hydroxylated α-cristobalite SiO2(101) (single silanols, 4.9 OH/nm²), band of the O-C stretch of CH3 bonded to O (the lower in wavenumber of 2 such; one mode per cell) at the reacting site after the step Hf-O-H* + Ti(OMe)4 → Hf-O-Ti(OMe)3* + MeOH (earlier: HfCl4 binds at O-H and loses Cl as HCl, then H2O replaces the grafted group's Cl with OH, releasing HCl (three times)), 1.6 nm² cell | PBEsol (remark: the product may have lower forms) | mean internuclear distance r of the bonds taking part in the stretch: 1.416 Å
hydroxylated α-Al2O3(0001), with 15.3 bridging OH per nm², band of the O-H stretch of OH bonded to two Al (the lower in wavenumber of 2 such; one mode per cell) at the reacting site before the step O-H* + SiPh(OMe)3 → O-SiPh(OMe)2* + MeOH, 1.4 nm² cell | r²SCAN+rVV10 | mean internuclear distance r of the bonds taking part in the stretch: 0.961 Å | Cartesian interatomic force constant along the bond: 49.2 eV/Å²